First-principles data

DFT-r2SCAN run on MgHf2N3 (Immm) finished: density = 10.44 g/cm³, cohesive energy = 6.56 eV/atom, states at Fermi level = 0.177 per eV per atom
r2SCAN+rVV10 run on hexagonal antiperovskite Ba3SbN (P63/mmc) finished: density = 5.59 g/cm³, energy above competing phases = -138 meV/atom, cohesive energy = 3.99 eV/atom
rev-vdW-DF2 run on Y8C3O (R-3m) finished: density = 4.87 g/cm³, energy above competing phases = 15 meV/atom, states at Fermi level = 0.82 per eV per atom
DFT-HSE06 run on Nb2Ba3O7 (I4/mmm) finished: density = 6.57 g/cm³, energy above competing phases = 33 meV/atom
DFT-r2SCAN run on CoMoTi4 (P3m1) finished: density = 6.23 g/cm³, energy above competing phases = 80 meV/atom, cohesive energy = 4.93 eV/atom, states at Fermi level = 0.93 per eV per atom
r2SCAN+rVV10 run on TlCuHfSe3 (Cmcm) finished: density = 8.15 g/cm³, energy above competing phases = -16 meV/atom, cohesive energy = 4.54 eV/atom
DFT-r2SCAN run on TaHfB3 (Cmcm) finished: density = 12.51 g/cm³, energy above competing phases = 18 meV/atom, cohesive energy = 7.56 eV/atom, states at Fermi level = 0.14 per eV per atom
DFT-r2SCAN run on Mg6Ba2Ge3 (P-62m) finished: density = 3.66 g/cm³, energy above competing phases = 49 meV/atom, cohesive energy = 2.76 eV/atom, states at Fermi level = 0.37 per eV per atom
DFT-r2SCAN run on Hf3Ni4Si4 (Immm) finished: density = 9.65 g/cm³, energy above competing phases = -25 meV/atom, cohesive energy = 6.01 eV/atom, states at Fermi level = 0.22 per eV per atom
DFT-r2SCAN run on GdTe2 (P4/nmm) finished: density = 7.66 g/cm³, energy above competing phases = 29 meV/atom, cohesive energy = 4.22 eV/atom, states at Fermi level = 0.15 per eV per atom
DFT-r2SCAN run on SnNiCoMn (P4/nmm) finished: density = 8.94 g/cm³, energy above competing phases = -19 meV/atom, cohesive energy = 4.19 eV/atom, states at Fermi level = 0.33 per eV per atom
r2SCAN+rVV10 run on AlSe (aluminum monoselenide) (P63/mmc) finished: density = 3.51 g/cm³, energy above competing phases = 11 meV/atom, cohesive energy = 4.04 eV/atom
r2SCAN+rVV10 run on Ag2GeTeS2 (Imm2) finished: density = 5.35 g/cm³, energy above competing phases = 37 meV/atom, cohesive energy = 3.38 eV/atom
DFT-PBEsol run on In4Mg6Sr (P-6m2) finished: density = 4.19 g/cm³, energy above competing phases = 22 meV/atom, states at Fermi level = 0.33 per eV per atom
DFT-r2SCAN run on GaCaP (Pnma) finished: density = 3.59 g/cm³, energy above competing phases = 12 meV/atom, cohesive energy = 3.71 eV/atom, states at Fermi level = 0.05 per eV per atom
DFT-r2SCAN run on Sc4ZrN4 (I4/m) finished: density = 4.67 g/cm³, energy above competing phases = 52 meV/atom, cohesive energy = 6.44 eV/atom, states at Fermi level = 0.27 per eV per atom
r2SCAN+rVV10 run on Hf3Se4 (P63/m) finished: density = 8.42 g/cm³, energy above competing phases = 62 meV/atom, cohesive energy = 5.80 eV/atom, states at Fermi level = 0.20 per eV per atom
r2SCAN+rVV10 run on NbMgO4 (P-1) finished: density = 4.09 g/cm³, energy above competing phases = 130 meV/atom, cohesive energy = 5.98 eV/atom
HSEsol run on Hg4RbCs7Ge4Te16 (F222) finished: density = 5.82 g/cm³, energy above competing phases = 7 meV/atom
DFT-r2SCAN run on Sr6Si2O (P21/c) finished: density = 3.51 g/cm³, energy above competing phases = 72 meV/atom, cohesive energy = 3.46 eV/atom
DFT-r2SCAN run on Ni4KSb2 (R-3m) finished: density = 6.45 g/cm³, energy above competing phases = 0 meV/atom, cohesive energy = 3.75 eV/atom, states at Fermi level = 0.65 per eV per atom
DFT-r2SCAN run on beta-digallium triselenide (Cc) finished: density = 4.96 g/cm³, energy above competing phases = -21 meV/atom, cohesive energy = 3.35 eV/atom; vs measured: Ga2Se3 (phase not stated): cohesive energy 3.37 eV per atom (heats of formation)
r2SCANh run on Sn4CaSr23O32 (Cmmm) finished: density = 4.92 g/cm³, energy above competing phases = 35 meV/atom
DFT-r2SCAN run on FeTcTi2 (Fm-3m) finished: density = 7.43 g/cm³, energy above competing phases = 6 meV/atom, cohesive energy = 5.45 eV/atom, states at Fermi level = 0.47 per eV per atom
r2SCAN+rVV10 run on BiTe2 (C2/m) finished: density = 7.28 g/cm³, energy above competing phases = 49 meV/atom, cohesive energy = 2.67 eV/atom
DFT-r2SCAN run on Lu31AlO64 (Cm) finished: density = 9.33 g/cm³, energy above competing phases = 47 meV/atom, cohesive energy = 6.49 eV/atom
DFT-r2SCAN run on Na2Al2O7B2 (P-31c) finished: density = 2.54 g/cm³, energy above competing phases = 10 meV/atom, cohesive energy = 5.96 eV/atom; vs measured: density 2.532 g/cm³ (trigonal, powder, calculated from X-ray cell, X-ray Rietveld refinement)
DFT-r2SCAN run on ScCuSe2 (P3m1) finished: density = 5.29 g/cm³, energy above competing phases = 12 meV/atom, cohesive energy = 4.53 eV/atom; vs measured: ScCuSe2 (trigonal, P-3): density 5.39 g/cm³ (X-ray)
r2SCAN+rVV10 run on Ga9Sr19N9 (C2/m) finished: density = 4.37 g/cm³, energy above competing phases = 63 meV/atom, cohesive energy = 3.55 eV/atom, states at Fermi level = 0.19 per eV per atom
DFT-r2SCAN run on Sn2Rh (Cmce) finished: density = 9.17 g/cm³, energy above competing phases = -33 meV/atom, cohesive energy = 4.35 eV/atom, states at Fermi level = 0.30 per eV per atom; vs measured: Sn2Rh (CoGe2 type): density 9.39 g/cm³ (low-temperature form)
DFT-HSE06 run on Ca8Mn8ZrSi7O32 (Cm) finished: density = 3.55 g/cm³, energy above competing phases = 29 meV/atom
DFT-r2SCAN run on GdNi12B6 (R-3m) finished: density = 8.18 g/cm³, energy above competing phases = -41 meV/atom, cohesive energy = 5.50 eV/atom, states at Fermi level = 0.47 per eV per atom